{"formula": "InGaZnO4", "sg": "P2/m", "case": "Al on Zn's site next to N on O's site, with its cations ordered, in its lowest form at each charge", "xc": "HSE", "remark": "the supercell may bias an open shell's anisotropy; not checked against measurements", "lowest principal value of the elastic dipole (positive if it expands the crystal) (charge +1, Fermi level at the valence band top) [eV]": -4.6, "middle principal value of the elastic dipole (positive if it expands the crystal) (charge +1, Fermi level at the valence band top) [eV]": -3.5, "highest principal value of the elastic dipole (positive if it expands the crystal) (charge +1, Fermi level at the valence band top) [eV]": 2.7}